Computed values

1. Hf5C4N (Immm), gap: HSE06: Meep, on r²SCAN best focus (BF) difference between two pitches on the photomask 5.4 nm, contrast for dense lines and spaces on the mask 98.0 %
2. Er2NiIn2Sn4 (Cmmm), gap: HSE06: Meep, on r²SCAN+rVV10 best focus (BF) difference between two pitches on the photomask 13.5 nm, contrast for dense lines and spaces on the mask 92.3 %
3. ErFeIr (Imma), gap: HSE06: an index that was given by hand (remark: with an index that was given by hand) best focus (BF) difference between two pitches on the photomask 5.9 nm, film thickness required to reach an optical density of 3 at 193 nm 54 nm, contrast for dense lines and spaces on the mask 98.4 %, Re(ñ) of the film at 193 nm 2.46, extinction coefficient k of the film at 193 nm 1.90
4. Hf3AlC2 MAX phase (P63/mmc), gap: HSE06: Meep, on r²SCAN best focus (BF) difference between two pitches on the photomask 6.3 nm, contrast for dense lines and spaces on the mask 96.4 %
5. Co5Ga6 (Immm), gap: HSE06: an index that was given by hand (remark: with an index that was given by hand) best focus (BF) difference between two pitches on the photomask 5.5 nm, film thickness required to reach an optical density of 3 at 193 nm 46 nm, contrast for dense lines and spaces on the mask 96.1 %, Re(ñ) of the film at 193 nm 2.26
6. CaLa2C (P-3m1), gap: HSE06: Meep, on PBEsol best focus (BF) difference between two pitches on the photomask 14.9 nm, contrast for dense lines and spaces on the mask 94.6 %
7. NiVTe2 (Pmna), gap: HSE06: Meep, on r²SCAN best focus (BF) difference between two pitches on the photomask 6.1 nm, contrast for dense lines and spaces on the mask 97.8 %
8. PrZn5 (P6/mmm), gap: HSE06: Meep, on r²SCAN best focus (BF) difference between two pitches on the photomask 17.6 nm, contrast for dense lines and spaces on the mask 93.1 %
9. Zr2Ni (I4/mcm), gap: HSE06: Meep, on PBEsol best focus (BF) difference between two pitches on the photomask 12.5 nm, contrast for dense lines and spaces on the mask 92.4 %
10. ScTiO (P4/nmm), gap: HSE06: Meep, on r²SCAN best focus (BF) difference between two pitches on the photomask 8.1 nm, contrast for dense lines and spaces on the mask 97.4 %
11. TaIr5 (Cmmm), gap: HSE06: an index that was given by hand (remark: with an index that was given by hand) best focus (BF) difference between two pitches on the photomask 12.0 nm, film thickness required to reach an optical density of 3 at 193 nm 41 nm, contrast for dense lines and spaces on the mask 91.0 %, Re(ñ) of the film at 193 nm 1.20, extinction coefficient k of the film at 193 nm 2.70
12. ZrGe2 (Cmcm), gap: HSE06: Meep, on r²SCAN best focus (BF) difference between two pitches on the photomask 11.1 nm, contrast for dense lines and spaces on the mask 91.2 %
13. ScPtIn (P-62m), gap: HSE06: Meep, on r²SCAN best focus (BF) difference between two pitches on the photomask 10.4 nm, contrast for dense lines and spaces on the mask 93.2 %
14. L21 YAu2In, gap: HSE06: an index that was given by hand (remark: with an index that was given by hand) best focus (BF) difference between two pitches on the photomask 12.1 nm, film thickness required to reach an optical density of 3 at 193 nm 50 nm, contrast for dense lines and spaces on the mask 92.4 %, Re(ñ) of the film at 193 nm 1.15, extinction coefficient k of the film at 193 nm 2.23
15. gamma-Nb4N3 (I4/mmm), gap: HSE06: Meep, on r²SCAN best focus (BF) difference between two pitches on the photomask 5.5 nm, contrast for dense lines and spaces on the mask 96.6 %
16. ZrTaN (P4/nmm), gap: HSE06: Meep, on PBEsol best focus (BF) difference between two pitches on the photomask 5.6 nm, contrast for dense lines and spaces on the mask 95.6 %